First-principles data

[transition-state theory on r²SCAN+rVV10] amorphous SiO2 with 4.1 OH per nm², reaction O-H* + Mo(NtBu)2(NMe2)2 → O-Mo(NtBu)2(NMe2)* + HNMe2 (Mo(NtBu)2(NMe2)2 = bis(tert-butylimido)bis(dimethylamido)molybdenum) at a full inhibitor layer of trimethoxy(propyl)silane (bound by Si(nPr)(OMe)3 + H* → SiC5H13O2* + CH4O; 2.8 per nm²), 1.45 nm² cell, gas at 10 Pa (remark: not checked against measurements; from a constrained structure, not a true saddle; one patch of a glass that a learned potential made; the final products' energy is unknown; the slab has a lower form; with estimated vibrations): base-10 logarithm of the per-site net rate in s⁻¹ at 150 °C, assuming no competing reactions = -57.4, base-10 logarithm of the per-site net rate in s⁻¹ at 250 °C, assuming no competing reactions = -48.0, base-10 logarithm of the per-site net rate in s⁻¹ at 350 °C, assuming no competing reactions = -41.6
[transition-state theory on optB88-vdW//r²SCAN+rVV10] a-MoO3 with 4.1 OH/nm² (Mo native oxide model), reaction C2H5O* → C2H4 + OH* at a full inhibitor layer of ethanol (bound by EtOH + OH* → C2H5O* + H2O; 3.4 per nm²), A = 1.46 nm² per cell (remark: r2SCAN+rVV10 missed its lab check on layers' densities and losses; from a constrained structure, not a true saddle; one patch of a glass that a learned potential made; the loss may only thin the layer; with estimated vibrations): base-10 logarithm of the per-site net rate in s⁻¹ at 150 °C, assuming no competing reactions = -3.2, base-10 logarithm of the per-site net rate in s⁻¹ at 250 °C, assuming no competing reactions = 0.0, base-10 logarithm of the per-site net rate in s⁻¹ at 350 °C, assuming no competing reactions = 2.2, base-10 logarithm of the per-site net rate in s⁻¹ at 450 °C, assuming no competing reactions = 3.8
[transition-state theory on r²SCAN+rVV10] bare Cu(111), reaction HfCp2Cl2 → Hf(C5H5)2Cl* + Cl* (HfCp2Cl2 = dichlorobis(cyclopentadienyl)hafnium) at a full inhibitor layer of aniline (bound by aniline → C6H6N* + ½ H2; 5.4 per nm²), less one molecule per cell,, 1.48 nm² cell, gas at 10 Pa (remark: not checked against measurements; a product has no bond to the surface, and might desorb; a surface atom is drawn up, over an unknown barrier; from a constrained structure, not a true saddle; the product can fall back, so it assumes a further step that takes 1 s; with estimated vibrations): base-10 logarithm of the per-site net rate in s⁻¹ at 150 °C, assuming no competing reactions = -32.1, base-10 logarithm of the per-site net rate in s⁻¹ at 250 °C, assuming no competing reactions = -28.5, base-10 logarithm of the per-site net rate in s⁻¹ at 350 °C, assuming no competing reactions = -26.1
[transition-state theory on r²SCAN+rVV10] clean (111) surface of platinum, reaction MoCl5 → MoCl4* + Cl* at a full inhibitor layer of bis(dimethylamino)dimethylsilane (bound by SiMe2(NMe2)2 → SiC6H17N2* + ½ H2; 1.2 per nm²), less one molecule per cell,, 10 Pa gas pressure, 1.67 nm² cell (remark: not checked against measurements; the product can fall back, so it assumes a further step that takes 1 s; with estimated vibrations): base-10 logarithm of the per-site net rate in s⁻¹ at 250 °C, assuming no competing reactions = 0.5, base-10 logarithm of the per-site net rate in s⁻¹ at 400 °C, assuming no competing reactions = 0.6, base-10 logarithm of the per-site net rate in s⁻¹ at 550 °C, assuming no competing reactions = 0.6
[transition-state theory on r²SCAN+rVV10] clean (110) surface of tungsten, reaction Mo(CO)6 → Mo(CO)5* + CO* at a full inhibitor layer of 1,2,4-triazole (bound by triazole → C2H3N3*; 2.7 per nm²), 10 Pa gas pressure, 1.48 nm² cell (remark: not checked against measurements; an unconfirmed saddle; the product can fall back, so it assumes a further step that takes 1 s; with estimated vibrations): base-10 logarithm of the per-site net rate in s⁻¹ at 150 °C, assuming no competing reactions = 4.2, base-10 logarithm of the per-site net rate in s⁻¹ at 250 °C, assuming no competing reactions = 1.4, base-10 logarithm of the per-site net rate in s⁻¹ at 350 °C, assuming no competing reactions = -1.3
[transition-state theory on HSE06-D3(BJ)//r²SCAN+rVV10] amorphous HfO2 with 6.7 OH per nm², reaction GeH4 → GeH3* + H*, 1.19 nm² cell, gas at 10 Pa (remark: r2SCAN+rVV10 missed its lab check on sticking probabilities; one patch of a glass that a learned potential made; the product can fall back, so it assumes a further step that takes 1 s; the product is barely a minimum; with estimated vibrations): base-10 logarithm of the per-site net rate in s⁻¹ at 150 °C, assuming no competing reactions = -23.7, base-10 logarithm of the per-site net rate in s⁻¹ at 250 °C, assuming no competing reactions = -21.8, base-10 logarithm of the per-site net rate in s⁻¹ at 350 °C, assuming no competing reactions = -20.5, base-10 logarithm of the per-site net rate in s⁻¹ at 450 °C, assuming no competing reactions = -19.5
[transition-state theory on ωB97M-V//r²SCAN+rVV10] OH-terminated amorphous Al2O3 (7.2 OH nm⁻²), reaction OH* + OctPO3H2 → C8H18O3P* + H2O (OctPO3H2 = octylphosphonic acid), 10 Pa gas pressure, 2.22 nm² cell (remark: r2SCAN+rVV10 missed its lab check on sticking probabilities; includes a surface proton's move; no saddle was found; one patch of a glass that a learned potential made; other bonds change too; the path is probably at a poor site; the slab has a lower form; with estimated vibrations): base-10 logarithm of the per-site net rate in s⁻¹ at 150 °C, assuming no competing reactions = -0.9, base-10 logarithm of the per-site net rate in s⁻¹ at 250 °C, assuming no competing reactions = 2.0, base-10 logarithm of the per-site net rate in s⁻¹ at 350 °C, assuming no competing reactions = 3.7, base-10 logarithm of the per-site net rate in s⁻¹ at 450 °C, assuming no competing reactions = 4.1
[transition-state theory on r²SCAN+rVV10] bare TiN(100), reaction Mo(MeCp)(CO)2(NO) → Mo(MeCp)(CO)(NO)* + CO* (Mo(MeCp)(CO)2(NO) = dicarbonyl(methylcyclopentadienyl)(nitrosyl)molybdenum), 1.16 nm² cell, gas at 10 Pa (remark: this method missed its lab check on sticking probabilities; the product can fall back, so it assumes a further step that takes 1 s; with estimated vibrations): base-10 logarithm of the per-site net rate in s⁻¹ at 150 °C, assuming no competing reactions = -11.6, base-10 logarithm of the per-site net rate in s⁻¹ at 250 °C, assuming no competing reactions = -9.3, base-10 logarithm of the per-site net rate in s⁻¹ at 350 °C, assuming no competing reactions = -7.8, base-10 logarithm of the per-site net rate in s⁻¹ at 450 °C, assuming no competing reactions = -6.6
[transition-state theory on optB88-vdW//r²SCAN+rVV10] clean (0001) surface of ruthenium, reaction Hf(NMe2)4 → C8H23HfN4* + H* (by C-H scission; Hf(NMe2)4 = tetrakis(dimethylamido)hafnium) at a full inhibitor layer of ethanethiol (bound by EtSH → C2H5S* + ½ H2; 6.3 per nm²), less one molecule per cell,, 10 Pa gas pressure, 1.57 nm² cell (remark: not checked against measurements; a product has no bond to the surface, and might desorb; assumes that the H is carried off; with estimated vibrations): base-10 logarithm of the per-site net rate in s⁻¹ at 150 °C, assuming no competing reactions = -17.7, base-10 logarithm of the per-site net rate in s⁻¹ at 250 °C, assuming no competing reactions = -15.6, base-10 logarithm of the per-site net rate in s⁻¹ at 350 °C, assuming no competing reactions = -14.2
[transition-state theory on r²SCAN+rVV10] clean (110) surface of molybdenum, reaction Mo(PhEt)2 → C16H19Mo* + H* (by C-H scission; Mo(PhEt)2 = bis(ethylbenzene)molybdenum) at a full inhibitor layer of (dimethylamino)trimethylsilane (bound by SiMe3(NMe2) → SiC5H14N* + ½ H2; 2.0 per nm²), 10 Pa gas pressure, 1.54 nm² cell (remark: not checked against measurements; a structure isn't fully relaxed; an unconfirmed saddle; assumes that the H is carried off; with estimated vibrations): base-10 logarithm of the per-site net rate in s⁻¹ at 150 °C, assuming no competing reactions = -5.0, base-10 logarithm of the per-site net rate in s⁻¹ at 250 °C, assuming no competing reactions = -4.4, base-10 logarithm of the per-site net rate in s⁻¹ at 350 °C, assuming no competing reactions = -4.0
[transition-state theory on optB88-vdW//r²SCAN+rVV10] OH-terminated wz-CoO(0001), 5.7 bridge-bonded OH per nm², a model for cobalt's native oxide, reaction [C2H3O2]* + Ru(tmm)(CO)3 → [C2H3O2]Ru(tmm)(CO)2* + CO (Ru(tmm)(CO)3 = tricarbonyl(trimethylenemethane)ruthenium) at a full inhibitor layer of acetic acid (bound by AcOH + OH* → C2H3O2* + H2O; 5.7 per nm²), less one molecule per cell,, 10 Pa gas pressure, 1.40 nm² cell (remark: not checked against measurements; an unconfirmed saddle; this method nearly closes the oxide's gap; with estimated vibrations): base-10 logarithm of the per-site net rate in s⁻¹ at 150 °C, assuming no competing reactions = -25.1, base-10 logarithm of the per-site net rate in s⁻¹ at 250 °C, assuming no competing reactions = -20.5, base-10 logarithm of the per-site net rate in s⁻¹ at 350 °C, assuming no competing reactions = -17.4
[transition-state theory on HSE06-D3(BJ)//r²SCAN+rVV10] amorphous Ta2O5 with 4.7 OH per nm², reaction O-H* + Hf(NMe2)4 → O-Hf(NMe2)3* + HNMe2 (Hf(NMe2)4 = tetrakis(dimethylamido)hafnium) at a full inhibitor layer of butanethiol (bound by BuSH + OH* → C4H9S* + H2O; 3.1 per nm²), less one molecule per cell,, 1.27 nm² cell, gas at 10 Pa (remark: not checked against measurements; an upper limit; one patch of a glass that a learned potential made; other bonds change too; the slab has a lower form; with estimated vibrations): base-10 logarithm of the per-site net rate in s⁻¹ at 150 °C, assuming no competing reactions = 4.1, base-10 logarithm of the per-site net rate in s⁻¹ at 250 °C, assuming no competing reactions = 4.1, base-10 logarithm of the per-site net rate in s⁻¹ at 350 °C, assuming no competing reactions = 4.0
[transition-state theory on optB88-vdW//r²SCAN+rVV10] amorphous WO3 with 4.1 OH/nm² (model of the native oxide on W), reaction [C4H9S]* + MoCl5 → Cl* + [C4H9S]MoCl4 at a full inhibitor layer of butanethiol (bound by BuSH + OH* → C4H9S* + H2O; 4.1 per nm²), 10 Pa gas pressure, 1.46 nm² cell (remark: not checked against measurements; a lower path may exist; a structure isn't fully relaxed; an unconfirmed saddle; one patch of a glass that a learned potential made; other bonds change too; with estimated vibrations): base-10 logarithm of the per-site net rate in s⁻¹ at 250 °C, assuming no competing reactions = -3.0, base-10 logarithm of the per-site net rate in s⁻¹ at 400 °C, assuming no competing reactions = -2.3, base-10 logarithm of the per-site net rate in s⁻¹ at 550 °C, assuming no competing reactions = -1.9
[transition-state theory on optB88-vdW//r²SCAN+rVV10] amorphous Si3N4 surface with 4.3 NH2 nm⁻² and 4.3 NH nm⁻², reaction Ru(tmm)(CO)3 → Ru(tmm)(CO)2* + CO (Ru(tmm)(CO)3 = tricarbonyl(trimethylenemethane)ruthenium) at a full inhibitor layer of butanal (bound by butanal → C4H8O*; 0.9 per nm²), 10 Pa gas pressure, 1.16 nm² cell (remark: not checked against measurements; an unconfirmed saddle; its edge-sharing tetrahedra may be unusually reactive; one patch of a glass that a learned potential made; the slab has a lower form; with estimated vibrations): base-10 logarithm of the per-site net rate in s⁻¹ at 150 °C, assuming no competing reactions = -9.2, base-10 logarithm of the per-site net rate in s⁻¹ at 250 °C, assuming no competing reactions = -7.5, base-10 logarithm of the per-site net rate in s⁻¹ at 350 °C, assuming no competing reactions = -6.3
[transition-state theory on HSE06-D3(BJ)//r²SCAN+rVV10] Si(100)-(2×1):H with one H per dimer atom, reaction PCl3 → PCl2* + Cl*, 10 Pa gas pressure, 1.18 nm² cell (remark: r2SCAN+rVV10 missed its lab check on sticking probabilities; with estimated vibrations): base-10 logarithm of the per-site net rate in s⁻¹ at 150 °C, assuming no competing reactions = -12.9, base-10 logarithm of the per-site net rate in s⁻¹ at 250 °C, assuming no competing reactions = -10.5, base-10 logarithm of the per-site net rate in s⁻¹ at 350 °C, assuming no competing reactions = -8.8, base-10 logarithm of the per-site net rate in s⁻¹ at 450 °C, assuming no competing reactions = -7.6
[transition-state theory on rev-vdW-DF2//r²SCAN+rVV10] bare (110) face of NiAl, reaction HfCl4 → HfCl3* + Cl* at a full inhibitor layer of aniline (bound by aniline → C6H6N* + ½ H2; 4.3 per nm²), 10 Pa gas pressure, 0.92 nm² cell (remark: not checked against measurements; the inhibitors move aside, over an unknown barrier; the product can fall back, so it assumes a further step that takes 1 s; the top may be a constrained point on the way into the layer; with estimated vibrations): base-10 logarithm of the per-site net rate in s⁻¹ at 150 °C, assuming no competing reactions = -19.0, base-10 logarithm of the per-site net rate in s⁻¹ at 250 °C, assuming no competing reactions = -17.7, base-10 logarithm of the per-site net rate in s⁻¹ at 350 °C, assuming no competing reactions = -16.9